DFT results

Calculations on hole carriers in fluorite-type radium fluoride with r2SCAN + SOC (remark: The holes are so heavy that they may hop rather than move in bands, which the calculation assumes) yield a Seebeck coefficient at 600 K (doping 1e+18 per cm³) of 887 μV/K, a Seebeck coefficient at 600 K (doping 1e+19 per cm³) of 688 μV/K, a Seebeck coefficient at 600 K (doping 1e+20 per cm³) of 490 μV/K and a Seebeck coefficient at 600 K (doping 1e+21 per cm³) of 292 μV/K.

With HSE06 + SOC, we obtain for holes in Tl2O (space group R-3m) a highest power factor over relaxation time (300 K) of 37 ×10¹⁰ W/(m K² s), a highest power factor over relaxation time (600 K) of 84 ×10¹⁰ W/(m K² s) and a highest power factor over relaxation time (900 K) of 130 ×10¹⁰ W/(m K² s).

Calculations on electrons in 3R-MoTe2 (space group R3m) with HSE06 + SOC yield a Seebeck coefficient at 300 K (doping 1e+18 per cm³) of -566 μV/K, a Seebeck coefficient at 300 K (doping 1e+19 per cm³) of -375 μV/K, a Seebeck coefficient at 300 K (doping 1e+20 per cm³) of -211 μV/K and a Seebeck coefficient at 300 K (doping 1e+21 per cm³) of -75 μV/K.

Calculations on MgGa₂TiO₆ (space group R3) with r²SCAN yield a powder d of 4.31 pm/V, a largest d with pump and harmonic polarised alike of 6.19 pm/V and a Miller ratio of 0.111 pm/V.

With r²SCAN, we obtain for NbSb₃O₈ (space group Pc) a mean phonon frequency (Nb) of 253 cm-1, a mean phonon frequency (Sb) of 180 cm-1 and a mean phonon frequency (O) of 431 cm-1.

Calculations on Al₂SiTe (space group I4̄2d) with HSE06 + SOC yield a undoped conductivity over relaxation time (900 K) of 0.0010 ×10¹⁸ per Ω m s.

With r²SCAN, we obtain for Na₅InS₄ (space group P2₁/m) an energy above hull of 0.0 meV/atom, a cohesive energy of 3.19 eV/atom and a density of 2.56 g/cm³.

Calculations on Bi₃InTe₆ (space group R3m) with HSE06 + SOC yield a undoped conductivity over relaxation time (a, 300 K) of 0.97 ×10¹⁸ per Ω m s, a undoped conductivity over relaxation time (a, 600 K) of 2.6 ×10¹⁸ per Ω m s and a undoped conductivity over relaxation time (a, 900 K) of 4.5 ×10¹⁸ per Ω m s.

Calculations on hole carriers in Ba₂BiInS₅ (space group Cmc2₁) with HSE06 + SOC yield a highest power factor over relaxation time (300 K) of 9.6 ×10¹⁰ W/(m K² s), a highest power factor over relaxation time (600 K) of 20 ×10¹⁰ W/(m K² s) and a highest power factor over relaxation time (900 K) of 25 ×10¹⁰ W/(m K² s).

With r²SCAN, we obtain for TiAuAl (space group F4̄3m) (temperature: 300 K) a cubic forces at classical thermal displacements percent of harmonic of 15, a four phonon percent of heat carrying phonons scattering of 4 and a tunnelling percent of conductivity of 1.

With HSE06 + SOC, we obtain for hole carriers in pyrite-type palladium diarsenide a Seebeck coefficient at 300 K (doping 1e+18 per cm³) of 14 μV/K, a Seebeck coefficient at 300 K (doping 1e+19 per cm³) of 15 μV/K, a Seebeck coefficient at 300 K (doping 1e+20 per cm³) of 18 μV/K and a Seebeck coefficient at 300 K (doping 1e+21 per cm³) of 36 μV/K.

Calculations on BaCuP (space group P6₃/mmc) with HSE06 + SOC yield a undoped conductivity over relaxation time (a, 300 K) of 2.3 ×10¹⁸ per Ω m s, a undoped conductivity over relaxation time (a, 600 K) of 6.2 ×10¹⁸ per Ω m s, a undoped conductivity over relaxation time (a, 900 K) of 11 ×10¹⁸ per Ω m s, a undoped conductivity over relaxation time (c, 300 K) of 0.99 ×10¹⁸ per Ω m s, a undoped conductivity over relaxation time (c, 600 K) of 2.5 ×10¹⁸ per Ω m s and a undoped conductivity over relaxation time (c, 900 K) of 4.3 ×10¹⁸ per Ω m s.

With r2SCAN + SOC, we obtain for negative charge carriers (e⁻) in K₂NaTlF₆ (space group Fm3̄m) a Seebeck coefficient at 300 K (doping 1e+18 per cm³) of -456 μV/K, a Seebeck coefficient at 300 K (doping 1e+19 per cm³) of -262 μV/K, a Seebeck coefficient at 300 K (doping 1e+20 per cm³) of -99 μV/K and a Seebeck coefficient at 300 K (doping 1e+21 per cm³) of -24 μV/K.

With HSE06, we obtain for the S 2p3/2 core level of chalcopyrite CuAlS2 (space group I-42d) a binding energy from the valence band top of 161.30 eV.

Calculations on indium monotelluride (space group R3̄m) with r2SCAN+rVV10 and r2SCAN yield a strongest infrared line of 143 cm-1, a strongest infrared line's intensity of 180 km/mol, a total infrared intensity of 197 km/mol and a highest polar longitudinal frequency of 167 cm-1.

With r²SCAN, we obtain for Zn₃MnS₄ (space group P3m1) a highest phonon frequency of 345 cm-1, a mean phonon frequency of 210 cm-1, a Debye temperature of the mean phonon frequency of 403 K, a widest phonon gap of 63 cm-1, a zero point energy of 39.1 meV/atom and an isochoric specific heat at 298 K of 0.476 J/(g K).